Calculated properties

Calculations on perovskite RbCuF3 (space group I4/mcm) with HSE03 yield a C33 of 134.5 GPa, a C44 of 24.12 GPa, a Hill-averaged Poisson ratio of 0.234, a v_L (polycrystal) of 3.811 km/s, a transverse acoustic velocity v_T in polycrystalline form of 2.245 km/s and a Debye characteristic temperature from elastic data of 299.5 K.

With DFT (PBEsol), we obtain for Sc3Fe2RuSi3 (space group Amm2) a crystallographic density D_x of 5.520 g/cm^3, an average nearest-neighbour interatomic distance of 2.482 Å, a unit cell dimension a of 3.382 Å, a cell length b of 11.45 Å, a lattice constant c of 6.714 Å and a mean nearest-neighbour (NN) distance of ruthenium for a coordination number of 4 of 2.509 Å.

When bulk BaCrO4 (Pnma) is measured, the band gap is 2.63 eV. Calculations on the (100) surface of BaCrO4 (space group Pnma) (13.5 Å film) with HSE06 hybrid DFT yield a calculated energy band gap of 4.11 eV.

Calculations on AlGaTe5 (space group Cmc2_1) with SCAN yield a calculated energy band gap of 0.97 eV.

With r2SCAN meta-GGA, we obtain for the (001) surface of TiAu2Zn2 (space group Cmcm) (4.3 Å film) an average nearest-neighbour interatomic distance of 2.550 Å, a film thickness measured between the outermost atomic centers of 3.463 Å and a shortest interatomic distance of 2.527 Å.

With DFT (PBEsol), we obtain for a neutral Sc-on-Y antisite in Y2ScNiCu2Al3 (space group Amm2) (36-atom cell, from the pure elements) an E_form of -0.01 eV.

Calculations on Y4ScSe4(110) (space group I4/m) (18.5 Å film) with vdW-DF-cx yield a work function Φ of 2.98 eV.

Calculations on La5NiTe2(100) (space group Pbam) (4.0 Å film) with HSE06 hybrid DFT yield a calculated energy band gap of 0.00 eV.

Calculations on the point defect S_N (site 5 of 8) in Cr2TiNbN4 (space group P1) (1 in 16) with DFT (PBEsol) yield an average DOS within approximately ±0.4 eV of the Fermi level of 0.463 states/eV per atom, a spin polarization ratio near the Fermi energy of -6.04 %, a total spin magnetic moment of the cell of 1.319 μ_B and a largest local spin magnetic moment μ_spin of 2.152 μ_B.

Calculations on Tl2Te3(010) (space group C2/c) (6.5 Å film) with r2SCAN meta-GGA yield an average nearest-neighbour interatomic distance of 3.021 Å, a film thickness measured between the outermost atomic centers of 4.302 Å and a shortest interatomic distance of 2.803 Å.

With DFT (PBEsol), we obtain for Bi3Sb2Te2(100) (space group C2/m) (7.2 Å film) an average DOS within approximately ±0.2 eV of the Fermi level of 0.564 states/eV per atom.

Calculations on Li substituting for Zn (site 1 of 2) in MgCdZn4O6 (space group P3) (1 in 12) with r2SCAN meta-GGA yield a substitutional energy of 1.00 eV.

With BEEF-vdW, we obtain for a (11-20)-oriented film of BaNiF6 (about 11 Å thick) an electron affinity (EA) of 7.68 eV.

Calculations on the point defect Fe_Nb in NbS (space group P-6m2) (12.5% Fe) with DFT (PBEsol) yield a unit cell dimension a of 3.277 Å, a lattice constant c of 3.266 Å, an average distance from the dopant site to its 6 nearest neighbors of 2.450 Å and a relative variation of the volume per atom of -0.811 %.

With HSE06 hybrid DFT, we obtain for BaCuAs (space group P2_13) a calculated largest spacing between adjacent energy levels near the Fermi level of 1.317 eV and a calculated energy gap between occupied and unoccupied states of 1.317 eV.

Calculations on the point defect P_Se (next to 2 Ca and 4 La) in CaLa3Se4 (space group Cmmm) (1 in 16) with r2SCAN+D3(BJ) (remark: doubtful: it includes the strain energy of another functional's geometry) yield a substitutional energy of 0.65 eV.

Calculations on Ba2FeNbO6 (space group Fm-3m) with LAK (remark: not the ground state) yield a largest local spin magnetic moment μ_spin of 4.159 μ_B.

With DFT (PBEsol), we obtain for Pb2Sn2Se3Te (space group Pmm2) a mean atomic volume of 28.6 Å^3/atom.

Calculations on the point defect V_Ba⁰ in BaHfAs2 (space group P6_3/mmc) (32-atom cell) with HSE06 hybrid DFT yield an average DOS within approximately ±0.4 eV of the Fermi level of 0.206 states/eV per atom.

Calculations on Cd2HgS3 (space group Cc) with evGW0@PBEsol yield a calculated largest spacing between adjacent energy levels near the Fermi level of 0.940 eV and a calculated energy gap between occupied and unoccupied states of 0.940 eV.

With HSE06 hybrid DFT, we obtain for O substituting for C in Y2MnAuC (space group P4/mmm) (1 in 6) a total spin magnetic moment of the cell of 0.001 μ_B.

With r2SCAN+rVV10, we obtain for the point defect Hg_Tl (site 2 of 2) in Tl2O (space group R-3m) (1 in 16) a calculated largest spacing between adjacent energy levels near the Fermi level of 0.503 eV and a calculated energy gap between occupied and unoccupied states of 0.000 eV.

With DFT (PBEsol), we obtain for Ti4MnSe8(001) (space group F-43m) (10.4 Å film) a net magnetization of 0.34 μB per atom.

With DFT-LDA, we obtain for CdCN2(10-10) (space group R-3m) (4.1 Å film) an E_surf of 1.08 J/m2.

With OFR2, we obtain for Cs2Ga2As2O (space group C2/m) (remark: doubtful) a reciprocal of the direction-averaged inverse hole effective mass of 0.503 m₀.

Calculations on SrAu2AgAl2(10-10) (space group P-3m1) (11.5 Å film) with HSE06 hybrid DFT yield a work function Φ of 4.22 eV.

Calculations on the point defect V_In⁰ (site 2 of 4) in In4Al2P5As (space group Cm) (48-atom cell) with HSE06 hybrid DFT yield an average outward displacement of the defect's nearest neighbors of 0.005 Å and a greatest distance moved by any host atom of 0.408 Å.

Calculations on NbCoP(010) (space group Pnma) (7.1 Å film) with vdW-DF-cx yield a work function Φ of 4.09 eV.

Calculations on the (100) surface of Ag2Ga2SSe3 (space group C2) (5.4 Å film) with r2SCAN+D3(BJ) yield an electron affinity (EA) of 4.48 eV.

With PET-OMat-S (machine-learned potential), we obtain for La2Al4Sn3Si (space group Amm2) (remark: doubtful: it relaxed to a cell whose proportions differ from the given one's by over 8%) a ΔE_f of -0.27 eV atom⁻¹.

With GLLB-SC, we obtain for SnHfS3 (space group Pnma) a calculated energy band gap of 2.01 eV.

Calculations on a two-dimensional crystal of Mo2S2SeTe (space group C2/m) (3 layers) with r2SCAN+rVV10 yield a reciprocal of the direction-averaged inverse hole effective mass of 1.055 m₀.